{"formula": "HfZrCu4Al2", "sg": "P-6m2", "xc": "r2SCAN", "real part of the relative permittivity at 633 nm": 9.7, "optical dielectric constant (imaginary part, 633 nm)": 20}
{"formula": "CaLaSi3", "sg": "Cmcm, No. 63", "xc": "r2SCAN", "real part of the relative permittivity at 633 nm": -0.38, "optical dielectric constant (imaginary part, 633 nm)": 11}
{"formula": "ZnIn14Ga", "sg": "Cmmm, No. 65", "xc": "r2SCAN", "real part of the relative permittivity at 633 nm": -43, "optical dielectric constant (imaginary part, 633 nm)": 16}
{"formula": "La4PCl5", "sg": "C2/m", "xc": "r2SCAN+rVV10", "real part of the relative permittivity at 633 nm": -0.85, "optical dielectric constant (imaginary part, 633 nm)": 4.7}
{"formula": "BaCaPt2Sn2", "sg": "P-3m1, No. 164", "xc": "r2SCAN", "real part of the relative permittivity at 633 nm": 3.1, "optical dielectric constant (imaginary part, 633 nm)": 7.8}
{"formula": "RhIr2Al8", "sg": "Immm, No. 71", "xc": "r2SCAN", "real part of the relative permittivity at 633 nm": 2.6, "optical dielectric constant (imaginary part, 633 nm)": 15}
{"formula": "Ba2AgGa3Al4", "sg": "P-4m2, No. 115", "xc": "r2SCAN", "real part of the relative permittivity at 633 nm": 2.7, "optical dielectric constant (imaginary part, 633 nm)": 28}
{"formula": "MgZn2-type NdOs2", "xc": "r2SCAN", "real part of the relative permittivity at 633 nm": -4.6, "optical dielectric constant (imaginary part, 633 nm)": 35}
{"formula": "anti-ReO3-type Na3N", "xc": "r2SCAN+rVV10", "real part of the relative permittivity at 633 nm": 2.6, "optical dielectric constant (imaginary part, 633 nm)": 3.8}
{"formula": "CaRh6In5", "sg": "Cmmm", "xc": "r2SCAN", "real part of the relative permittivity at 633 nm": 1.4, "optical dielectric constant (imaginary part, 633 nm)": 19}
{"formula": "Y3Te2S", "sg": "P-3m1, No. 164", "xc": "r2SCAN+rVV10", "real part of the relative permittivity at 633 nm": -2.1, "optical dielectric constant (imaginary part, 633 nm)": 4.8}
{"formula": "ZrSi2-type HfSi2", "xc": "r2SCAN", "real part of the relative permittivity at 633 nm": 11, "optical dielectric constant (imaginary part, 633 nm)": 25}